Simulation summary

With HSE06, we obtain for a defect pair of a carbon dopant on a boron site and a carbon dopant on a nitrogen site in h-boron nitride (P6₃/mmc) (at the measured lattice, charge +1, spin 1/2, about C2v symmetry, nucleus: B with 3 N at 1.43 to 1.48 Å, 3.78 Å from the atom with the most spin, mean of 2 alike) a CQ(¹¹B) of 3.61 MHz, a quadrupole asymmetry parameter of 0.32, an atomic spin population (Voronoi partitioning) of -0.003 electrons, an atomic s spin population ρs (PAW sphere) of -0.001 electrons and an integrated p spin density inside the atomic PAW sphere of -0.004 electrons.